{"compound": "In2Tl3I5", "space_group": "C2/m", "system": "(110) surface plane, slab thickness = 9.2 Å", "method": "MS-B86bl", "electron affinity χ [eV]": 2.67}
{"compound": "NaP", "system": "film with its surfaces parallel to the (001) planes, approx. thickness 10 Å, Li instead of the outermost Na", "method": "DFT (LDA)", "electron affinity χ [eV]": 2.52}
{"compound": "Tl2CaBr4", "space_group": "C2/m", "system": "(100) surface plane, slab thickness = 12.2 Å", "method": "sX-LDA", "electron affinity χ [eV]": 2.93}
{"compound": "SnSe2", "space_group": "R-3m", "system": "2D sheet, thickness of 5 layers", "method": "DFT (LDA)", "electron affinity χ [eV]": 5.80, "lab value": "SnSe2 (P-3m1): electron affinity = 5.18 eV (n-type)"}
{"compound": "AgScCs2F6", "space_group": "Fm-3m", "system": "(110) surface plane, slab thickness = 6.3 Å", "method": "DFT-r2SCAN", "electron affinity χ [eV]": 2.88}
{"compound": "ZnCN2", "space_group": "I-42d", "system": "(110) surface plane, slab thickness = 15.5 Å", "method": "DFT-r2SCAN", "electron affinity χ [eV]": 2.89}
{"compound": "ordered InP0.75As0.25", "space_group": "P3m1", "system": "(11-20) surface plane, slab thickness = 6.3 Å", "method": "r2SCAN+D3(BJ)-ATM", "electron affinity χ [eV]": 4.13}
{"compound": "K2HSBr", "space_group": "P21/m", "system": "(010) surface, 12.0 Å film", "method": "DFT-r2SCAN", "electron affinity χ [eV]": 1.32}
{"compound": "MoSSe", "space_group": "Pnnm", "system": "sheet, 3 layers", "method": "MVS", "electron affinity χ [eV]": 4.25}
{"compound": "ZrSnO3", "space_group": "R-3", "system": "2D sheet, thickness of 2 layers", "method": "r2SCAN+rVV10", "electron affinity χ [eV]": 2.62}
{"compound": "Pt2CoO6", "space_group": "P-31m", "system": "(10-11) surface plane, slab thickness = 12.0 Å", "method": "HISS", "remark": "doubtful", "electron affinity χ [eV]": 5.04}
{"compound": "NaLiZnSe2", "space_group": "C2/m", "system": "(010) surface, 4.0 Å film", "method": "AM05", "electron affinity χ [eV]": 2.21}